AgBC4N3P (space group #160) was studied in r²SCAN (remark: doubtful: the cell and its end members may not have kept one structure), where its alloy formation enthalpy from the P-43m parent compounds AgBC4N4 and AgBC4P4 equals -27.91 meV/atom.